Relaxed structures from a DFT study of Nb on Si's site at the Lomer edge dislocation in Si (Fd-3m)

They can include metastable forms and reference structures, such as a clean host or a free molecule. Learned potentials proposed many of the starting structures, and made any amorphous part.

The defect in the dipole's cell (NbSi559, charge -1, net moment 2 μB), relaxed in r2SCAN:
560
Lattice="19.118 -19.3038 -1.9265 19.1181 19.3038 1.9234 0 0 15.3992" pbc="T T T"
Si 19.184 -17.242 -0.004
Si 21.204 -15.861 -0.004
Si 17.37 -15.837 -0.004
Si 15.89 -11.669 -0.004
Si 19.624 -11.731 -0.004
Si 23.466 -11.726 -0.005
Si 12.111 -11.562 -0.006
Si 25.448 -10.363 -0.005
Si 14.038 -10.294 -0.005
Si 17.782 -10.305 -0.004
Si 21.549 -10.336 -0.005
Si 8.276 -6.466 -0.003
Si 12.119 -6.467 -0.004
Si 15.837 -6.296 -0.004
Si 19.558 -6.158 -0.004
Si 23.411 -6.143 -0.005
Si 27.356 -6.032 -0.005
Si 31.279 -6.042 -0.005
Si 10.198 -5.232 -0.003
Si 6.493 -5.016 -0.003
Si 13.905 -5.016 -0.004
Si 17.594 -4.801 -0.004
Si 21.426 -4.761 -0.004
Si 25.308 -4.722 -0.005
Si 33.335 -4.736 -0.004
Si 29.328 -4.583 -0.005
Si 9.016 -1.233 -0.003
Si 11.402 -1.236 -0.003
Si 5.411 -0.759 -0.002
Si 26.749 -0.752 -0.004
Si 1.536 -0.702 -0.003
Si 15.02 -0.749 -0.003
Si 35.897 -0.661 -0.005
Si 18.957 -0.648 -0.004
Si 31.953 -0.557 -0.005
Si 23.176 -0.261 -0.004
Si 23.163 -1.878 1.838
Si 18.842 -18.587 1.921
Si 17.568 -14.479 1.92
Si 21.387 -14.489 1.92
Si 19.523 -13.1 1.92
Si 23.39 -13.129 1.92
Si 15.816 -12.984 1.921
Si 10.188 -9.014 1.919
Si 14.048 -9.006 1.92
Si 17.791 -8.964 1.919
Si 21.556 -8.941 1.918
Si 25.449 -8.927 1.92
Si 29.311 -8.927 1.921
Si 8.26 -7.743 1.921
Si 12.121 -7.746 1.92
Si 15.894 -7.615 1.919
Si 23.475 -7.554 1.917
Si 19.639 -7.537 1.916
Si 27.379 -7.481 1.92
Si 10.204 -3.986 1.921
Si 6.59 -3.713 1.921
Si 13.822 -3.711 1.921
Si 17.427 -3.434 1.914
Si 21.306 -3.332 1.882
Si 25.189 -3.332 1.93
Si 33.466 -3.339 1.922
Si 29.349 -3.154 1.948
Si 8.514 -2.47 1.92
Si 11.895 -2.472 1.922
Si 4.989 -2.093 1.923
Si 15.426 -2.089 1.92
Si 19.241 -2.019 1.908
Si 35.568 -2.016 1.92
Si 31.568 -1.903 1.927
Si 7.936 1.901 1.922
Si 12.451 1.899 1.921
Si 3.93 2.028 1.922
Si 16.444 2.03 1.919
Si 20.278 2.071 1.908
Si 34.495 2.104 1.919
Si 27.557 2.38 1.894
Si 30.967 2.487 1.928
Si 10.192 3.114 1.921
Si 6.038 3.348 1.922
Si 14.34 3.35 1.921
Si 18.27 3.457 1.922
Si 25.605 3.636 1.895
Si 32.896 3.73 1.921
Si 29.227 3.949 1.895
Si 8.254 7.488 1.922
Si 12.126 7.486 1.922
Si 16.027 7.577 1.923
Si 19.858 7.583 1.924
Si 23.603 7.624 1.919
Si 27.36 7.736 1.917
Si 10.192 8.93 1.922
Si 14.052 8.939 1.923
Si 17.939 8.974 1.923
Si 21.715 8.99 1.921
Si 25.445 9.012 1.92
Si 29.295 9.004 1.918
Si 23.682 13.001 1.921
Si 16.108 13.144 1.922
Si 19.975 13.116 1.921
Si 18.111 14.504 1.922
Si 21.928 14.494 1.921
Si 27.139 -1.967 1.953
Si 23.872 2.079 1.984
Si 22.021 3.546 1.968
Si 19.191 -17.242 3.846
Si 21.209 -15.86 3.845
Si 17.381 -15.836 3.846
Si 15.89 -11.67 3.846
Si 19.624 -11.73 3.844
Si 23.465 -11.726 3.844
Si 12.108 -11.569 3.837
Si 25.447 -10.363 3.844
Si 14.034 -10.298 3.841
Si 17.782 -10.304 3.844
Si 21.549 -10.335 3.843
Si 8.277 -6.468 3.846
Si 12.117 -6.471 3.847
Si 15.837 -6.297 3.843
Si 23.402 -6.153 3.843
Si 19.564 -6.149 3.827
Si 27.355 -6.039 3.849
Si 10.198 -5.233 3.846
Si 6.494 -5.017 3.846
Si 13.903 -5.019 3.845
Si 17.594 -4.798 3.838
Si 21.435 -4.745 3.811
Si 25.298 -4.741 3.844
Si 33.335 -4.736 3.847
Si 9.008 -1.237 3.846
Si 11.392 -1.239 3.847
Si 5.41 -0.759 3.847
Si 14.987 -0.758 3.845
Si 1.536 -0.702 3.847
Si 18.86 -0.693 3.841
Si 22.728 -0.657 3.835
Si 35.896 -0.661 3.844
Si 26.657 -0.568 3.834
Si 31.953 -0.543 3.846
Si 7.546 0.55 3.847
Si 12.851 0.549 3.845
Si 3.6 0.674 3.847
Si 16.794 0.677 3.843
Si 20.668 0.73 3.835
Si 34.085 0.77 3.846
Si 30.485 1.24 3.848
Si 10.19 4.576 3.846
Si 6.165 4.746 3.846
Si 14.211 4.746 3.847
Si 18.093 4.821 3.849
Si 25.574 4.976 3.827
Si 33.005 5.03 3.845
Si 29.275 5.206 3.826
Si 8.229 6.039 3.847
Si 12.152 6.038 3.847
Si 16.099 6.176 3.849
Si 23.667 6.306 3.841
Si 27.356 6.441 3.829
Si 31.2 6.452 3.833
Si 21.721 10.327 3.845
Si 25.453 10.298 3.845
Si 14.055 10.371 3.848
Si 17.946 10.361 3.848
Si 16.03 11.744 3.848
Si 19.875 11.748 3.846
Si 23.611 11.688 3.845
Si 12.132 11.818 3.849
Si 18.292 15.874 3.847
Si 22.119 15.851 3.846
Si 20.308 17.257 3.846
Si 31.284 -6.051 3.856
Si 29.334 -4.602 3.861
Si 24.525 0.785 3.868
Si 28.102 1.222 3.854
Si 21.872 4.871 3.884
Si 19.935 6.237 3.862
Si 18.843 -18.587 5.771
Si 17.573 -14.478 5.771
Si 21.389 -14.488 5.77
Si 19.525 -13.097 5.77
Si 23.391 -13.129 5.77
Si 15.821 -12.982 5.773
Si 10.182 -9.027 5.771
Si 14.043 -9.013 5.769
Si 17.793 -8.959 5.764
Si 21.551 -8.944 5.768
Si 25.446 -8.929 5.77
Si 29.31 -8.929 5.772
Si 12.116 -7.754 5.77
Si 8.262 -7.744 5.771
Si 15.889 -7.617 5.768
Si 23.468 -7.559 5.768
Si 19.641 -7.53 5.757
Si 27.377 -7.484 5.771
Si 10.197 -3.988 5.771
Si 6.586 -3.715 5.771
Si 13.811 -3.716 5.771
Si 17.4 -3.449 5.768
Si 21.225 -3.421 5.765
Si 25.161 -3.348 5.77
Si 33.457 -3.336 5.77
Si 29.311 -3.119 5.77
Si 8.509 -2.471 5.771
Si 11.887 -2.474 5.772
Si 4.986 -2.093 5.772
Si 15.409 -2.091 5.77
Si 19.207 -2.036 5.767
Si 23.065 -2.007 5.766
Si 35.563 -2.015 5.77
Si 27.052 -1.901 5.769
Si 31.559 -1.894 5.771
Si 7.938 1.901 5.772
Si 12.452 1.899 5.771
Si 3.933 2.028 5.772
Si 16.451 2.027 5.77
Si 20.301 2.057 5.768
Si 24.087 2.099 5.789
Si 34.512 2.105 5.77
Si 27.607 2.469 5.772
Si 30.989 2.479 5.769
Si 10.194 3.115 5.771
Si 6.04 3.348 5.771
Si 14.345 3.349 5.771
Si 18.287 3.448 5.771
Si 22.1 3.474 5.776
Si 25.685 3.714 5.777
Si 32.912 3.726 5.77
Si 29.293 3.986 5.769
Si 8.254 7.488 5.772
Si 12.126 7.486 5.772
Si 16.028 7.577 5.774
Si 19.856 7.591 5.783
Si 23.612 7.624 5.767
Si 27.361 7.729 5.758
Si 10.192 8.929 5.772
Si 14.052 8.939 5.773
Si 17.937 8.978 5.778
Si 21.72 8.988 5.769
Si 25.451 9.013 5.769
Si 29.295 8.999 5.761
Si 23.683 13.001 5.77
Si 16.107 13.146 5.772
Si 19.976 13.115 5.772
Si 18.111 14.503 5.772
Si 21.929 14.494 5.771
Si 19.191 -17.242 7.696
Si 21.209 -15.86 7.695
Si 17.381 -15.835 7.696
Si 15.895 -11.662 7.696
Si 19.623 -11.729 7.696
Si 23.464 -11.725 7.695
Si 12.111 -11.567 7.706
Si 25.445 -10.363 7.695
Si 14.037 -10.295 7.701
Si 17.788 -10.293 7.696
Si 21.547 -10.334 7.695
Si 8.274 -6.469 7.697
Si 12.113 -6.473 7.695
Si 15.829 -6.303 7.695
Si 19.539 -6.178 7.695
Si 23.395 -6.16 7.695
Si 27.348 -6.036 7.695
Si 31.272 -6.037 7.695
Si 10.195 -5.234 7.697
Si 6.492 -5.017 7.697
Si 13.898 -5.021 7.695
Si 17.583 -4.806 7.695
Si 21.402 -4.789 7.695
Si 25.29 -4.74 7.695
Si 33.329 -4.733 7.696
Si 29.312 -4.576 7.695
Si 9.007 -1.238 7.696
Si 11.389 -1.239 7.697
Si 5.41 -0.759 7.697
Si 14.983 -0.759 7.696
Si 1.536 -0.702 7.697
Si 18.851 -0.699 7.696
Si 22.721 -0.662 7.696
Si 35.898 -0.66 7.694
Si 26.657 -0.553 7.695
Si 31.953 -0.542 7.695
Si 7.546 0.55 7.697
Si 12.848 0.549 7.696
Si 3.601 0.674 7.697
Si 16.79 0.675 7.696
Si 20.662 0.718 7.695
Si 24.531 0.763 7.696
Si 34.088 0.771 7.694
Si 28.112 1.236 7.695
Si 30.493 1.246 7.695
Si 10.191 4.576 7.697
Si 6.165 4.747 7.696
Si 14.214 4.745 7.697
Si 18.103 4.815 7.696
Si 21.911 4.83 7.696
Si 25.597 5.03 7.695
Si 33.01 5.03 7.696
Si 29.3 5.234 7.695
Si 8.229 6.039 7.696
Si 12.154 6.037 7.696
Si 16.105 6.173 7.696
Si 19.961 6.211 7.696
Si 23.67 6.315 7.695
Si 27.382 6.472 7.695
Si 31.22 6.471 7.695
Si 21.726 10.324 7.696
Si 25.457 10.297 7.695
Si 14.056 10.368 7.701
Si 17.942 10.369 7.697
Si 16.027 11.748 7.698
Si 19.878 11.746 7.696
Si 23.614 11.687 7.695
Si 12.134 11.812 7.703
Si 18.288 15.875 7.696
Si 22.116 15.851 7.696
Si 20.306 17.257 7.696
Si 18.842 -18.587 9.621
Si 17.568 -14.478 9.621
Si 21.387 -14.488 9.621
Si 19.522 -13.098 9.621
Si 23.39 -13.129 9.62
Si 15.818 -12.98 9.62
Si 10.188 -9.013 9.625
Si 14.049 -9.004 9.624
Si 17.794 -8.958 9.628
Si 21.552 -8.944 9.622
Si 25.446 -8.929 9.62
Si 29.31 -8.929 9.618
Si 8.26 -7.743 9.623
Si 12.122 -7.745 9.624
Si 15.895 -7.612 9.625
Si 23.469 -7.558 9.623
Si 19.642 -7.529 9.634
Si 27.377 -7.484 9.619
Si 10.197 -3.987 9.621
Si 6.586 -3.715 9.622
Si 13.811 -3.716 9.62
Si 17.4 -3.449 9.622
Si 21.225 -3.421 9.625
Si 25.161 -3.348 9.62
Si 33.457 -3.336 9.62
Si 29.311 -3.12 9.62
Si 8.509 -2.471 9.622
Si 11.887 -2.473 9.622
Si 4.986 -2.093 9.622
Si 15.409 -2.092 9.621
Si 19.207 -2.036 9.624
Si 23.065 -2.007 9.625
Si 35.564 -2.015 9.619
Si 27.053 -1.901 9.622
Si 31.559 -1.894 9.619
Si 7.938 1.901 9.621
Si 12.452 1.899 9.622
Si 3.933 2.028 9.622
Si 16.451 2.026 9.622
Si 20.301 2.057 9.623
Si 24.087 2.099 9.603
Si 34.512 2.105 9.619
Si 27.607 2.469 9.618
Si 30.989 2.479 9.622
Si 10.194 3.115 9.622
Si 6.04 3.348 9.621
Si 14.345 3.349 9.622
Si 18.287 3.448 9.621
Si 22.1 3.474 9.616
Si 25.685 3.714 9.613
Si 32.912 3.726 9.621
Si 29.293 3.986 9.622
Si 8.253 7.487 9.621
Si 12.127 7.484 9.621
Si 16.031 7.574 9.62
Si 19.857 7.591 9.609
Si 23.613 7.624 9.623
Si 27.362 7.73 9.633
Si 10.192 8.926 9.621
Si 14.056 8.933 9.621
Si 17.938 8.978 9.615
Si 21.72 8.988 9.623
Si 25.452 9.014 9.622
Si 29.296 9.001 9.628
Si 23.681 13.001 9.62
Si 16.104 13.148 9.622
Si 19.974 13.116 9.621
Si 18.109 14.504 9.621
Si 21.927 14.494 9.621
Si 19.184 -17.242 11.546
Si 21.204 -15.86 11.545
Si 17.37 -15.837 11.545
Si 15.89 -11.669 11.547
Si 19.624 -11.73 11.547
Si 23.465 -11.726 11.545
Si 12.111 -11.561 11.548
Si 25.447 -10.363 11.546
Si 14.038 -10.293 11.548
Si 17.782 -10.304 11.548
Si 21.549 -10.335 11.547
Si 8.276 -6.466 11.548
Si 12.12 -6.466 11.548
Si 23.403 -6.153 11.547
Si 31.285 -6.052 11.534
Si 27.355 -6.039 11.541
Si 10.198 -5.232 11.547
Si 6.493 -5.015 11.548
Si 13.905 -5.015 11.549
Si 25.299 -4.741 11.546
Si 33.336 -4.738 11.542
Si 29.334 -4.602 11.529
Si 9.008 -1.237 11.546
Si 11.392 -1.238 11.547
Si 5.41 -0.759 11.547
Si 14.987 -0.758 11.547
Si 1.536 -0.702 11.547
Si 35.896 -0.661 11.544
Si 31.953 -0.543 11.544
Si 7.546 0.55 11.547
Si 12.851 0.55 11.547
Si 3.6 0.674 11.547
Si 16.794 0.677 11.549
Si 24.525 0.784 11.524
Si 34.085 0.77 11.543
Si 28.102 1.222 11.535
Si 30.484 1.24 11.543
Si 10.19 4.575 11.547
Si 6.164 4.747 11.546
Si 14.211 4.745 11.547
Si 18.094 4.82 11.544
Si 21.872 4.871 11.508
Si 33.007 5.032 11.543
Si 8.228 6.039 11.547
Si 12.152 6.037 11.547
Si 16.1 6.175 11.545
Si 19.935 6.237 11.53
Si 23.667 6.306 11.55
Si 21.721 10.327 11.546
Si 25.453 10.299 11.546
Si 14.057 10.367 11.542
Si 17.947 10.36 11.544
Si 16.03 11.743 11.545
Si 19.875 11.748 11.546
Si 23.611 11.688 11.546
Si 12.135 11.811 11.54
Si 18.289 15.875 11.546
Si 22.116 15.851 11.546
Si 20.306 17.257 11.545
Si 15.839 -6.294 11.55
Si 19.565 -6.148 11.564
Si 17.596 -4.796 11.554
Si 21.435 -4.745 11.58
Si 18.86 -0.693 11.551
Si 22.728 -0.657 11.556
Si 26.657 -0.568 11.557
Si 20.667 0.73 11.556
Si 25.575 4.977 11.564
Si 29.276 5.207 11.564
Si 27.356 6.441 11.561
Si 31.201 6.453 11.556
Si 29.349 -3.154 13.442
Si 27.14 -1.967 13.438
Si 23.871 2.079 13.408
Si 22.021 3.546 13.424
Si 18.841 -18.588 13.47
Si 17.567 -14.48 13.47
Si 21.386 -14.489 13.47
Si 19.522 -13.1 13.47
Si 23.39 -13.13 13.47
Si 15.815 -12.985 13.471
Si 10.187 -9.013 13.471
Si 14.048 -9.005 13.471
Si 17.792 -8.963 13.472
Si 21.556 -8.941 13.472
Si 25.449 -8.927 13.47
Si 29.311 -8.927 13.469
Si 8.259 -7.743 13.472
Si 12.121 -7.746 13.471
Si 15.894 -7.614 13.472
Si 23.475 -7.554 13.473
Si 19.639 -7.536 13.475
Si 27.379 -7.481 13.47
Si 10.204 -3.985 13.472
Si 6.59 -3.713 13.472
Si 13.823 -3.709 13.473
Si 17.427 -3.433 13.478
Si 21.307 -3.332 13.509
Si 25.189 -3.332 13.46
Si 33.466 -3.341 13.468
Si 8.514 -2.469 13.473
Si 11.895 -2.471 13.472
Si 4.989 -2.093 13.472
Si 15.427 -2.088 13.472
Si 19.241 -2.019 13.484
Si 35.568 -2.017 13.469
Si 31.569 -1.904 13.463
Si 7.936 1.901 13.471
Si 12.451 1.898 13.473
Si 3.93 2.028 13.472
Si 16.443 2.03 13.474
Si 20.278 2.07 13.484
Si 34.495 2.104 13.469
Si 27.557 2.38 13.496
Si 30.968 2.488 13.462
Si 10.192 3.114 13.472
Si 6.038 3.348 13.471
Si 14.34 3.35 13.472
Si 18.27 3.456 13.471
Si 25.605 3.636 13.495
Si 32.897 3.732 13.467
Si 29.228 3.95 13.495
Si 8.253 7.488 13.471
Si 12.125 7.486 13.471
Si 16.027 7.577 13.47
Si 19.858 7.583 13.468
Si 23.603 7.624 13.471
Si 27.36 7.737 13.473
Si 10.192 8.929 13.471
Si 14.052 8.939 13.47
Si 17.939 8.974 13.47
Si 21.714 8.99 13.47
Si 25.445 9.013 13.471
Si 29.295 9.005 13.472
Si 23.682 13.002 13.471
Si 16.109 13.144 13.47
Si 19.975 13.116 13.471
Si 18.111 14.503 13.471
Si 21.928 14.494 13.471
Si 23.163 -1.878 13.553
Si 7.547 0.549 15.396
Si 12.867 0.551 15.396
Si 3.601 0.674 15.397
Si 16.837 0.685 15.396
Si 20.813 0.755 15.396
Si 34.082 0.766 15.394
Si 28.148 1.078 15.394
Si 30.531 1.259 15.394
Nb 25.242 1.419 15.396
Si 10.189 4.576 15.396
Si 6.164 4.746 15.396
Si 14.209 4.747 15.396
Si 18.089 4.823 15.396
Si 21.881 4.843 15.396
Si 25.57 4.994 15.395
Si 33.002 5.029 15.394
Si 29.28 5.227 15.395
Si 8.228 6.04 15.396
Si 12.151 6.039 15.396
Si 16.097 6.179 15.396
Si 19.944 6.222 15.396
Si 23.654 6.307 15.395
Si 27.356 6.454 15.395
Si 31.207 6.462 15.394
Si 21.72 10.327 15.395
Si 25.452 10.299 15.395
Si 14.055 10.371 15.396
Si 17.946 10.361 15.396
Si 16.03 11.744 15.396
Si 19.875 11.748 15.396
Si 23.61 11.688 15.395
Si 12.133 11.817 15.395
Si 18.292 15.874 15.396
Si 22.119 15.851 15.396
Si 20.308 17.257 15.395
